Q: What does r2SCAN+rVV10 give for SiH2(NHtBu)2 adsorbed on hydroxylated monoclinic ZrO2(-111), with 4.5 bridging OH per nm² (coverage 0.75 × 10¹⁴ cm⁻², molecular state) (remark: a bond of the surface opens)?
A: The shortest adsorbate–surface N–Zr distance is 2.52 Å, the shortest adsorbate–surface H–Zr distance is 2.15 Å, the shortest adsorbate–surface Si–O distance is 1.71 Å, the shortest hydrogen bond donated by surface O-H groups, H···N distance is 1.97 Å, the maximum change in Si–H bond length upon adsorption is 0.132 Å and the maximum change in Si–N bond length upon adsorption is 0.079 Å.